First-principles data

La2NiAuGe4 (Amm2, orthorhombic) by SevenNet-0 (machine-learned potential) → min. optical phonon freq. at Γ (imag. as negative) 42.82 cm-1
TiSe2 (R-3m, rhombohedral) by HSE06+D3(BJ) → DOS within ~0.2 eV of EF 0.149 states/eV per atom
Zr3Ti2VCu2 (C2, monoclinic) by r2SCAN → mass per unit volume 6.482 g/cc, mean nearest-neighbour (NN) spacing 2.650 Å, unit cell dimension a 7.329 Å, b 7.279 Å, c-axis lattice parameter 5.261 Å, β (conventional cell) 91.77 degrees
PbZn2O3 (Immm, orthorhombic), at 5 GPa by DD-RSH-CAM+SOC → computed lowest direct bandgap 3.007 eV
Ni2Ag2In5Bi (P3m1, trigonal), -1.5% (0001) biaxial strain by r²SCAN+rVV10 → computed bandgap 0.0 eV
BaNiSe2O8 (R-3) by LAK → maximum site-projected spin moment 1.735 μ_B
Be2Mg3Se2Te3 (R3m, rhombohedral), -2% (0001) biaxial strain by r2SCAN → computed bandgap 1.8 eV
Cs2Ca2PAs (P4mm, tetragonal) by PBEsol+D3(BJ) → formation enthalpy -0.9 eV atom⁻¹
UPt5Al2 (I4/mmm, tetragonal) by PBEsol → mass per unit volume 16.62 g/cc, mean nearest-neighbour (NN) spacing 2.665 Å, unit cell dimension a 4.054 Å, c-axis lattice parameter 15.40 Å, d_avg (Pt site to first-shell neighbours) 2.878 Å
NiSi (Pmmn, orthorhombic), +5.4% [010]/[100] shear strain by PET-MAD-S 1.6 (machine-learned potential) → elastic strain energy 10.50 meV per atom, shear stress 5.554 GPa
MgIn2SeSTe2 (P1, triclinic), P1 chemical order, 50% hetero-pairs by HSE06 → mass per unit volume 4.625 g/cc, mean nearest-neighbour (NN) spacing 2.587 Å, unit cell dimension a 7.410 Å, b 7.486 Å, c-axis lattice parameter 8.416 Å
MgCdTe2 (P4/mmm) by r2SCAN → Debye temperature from elastic constants 235.9 K